At the hybrid DFT (HSE06) level, a neutral interstitial H atom in Zn<sub>2</sub>CdSSe<sub>2</sub> (I-4m2) (30-atom host supercell, chemical potentials taken from the elemental phases) (remark: doubtful: it includes the strain energy of another functional's geometry) shows a formation energy of 2.3 eV.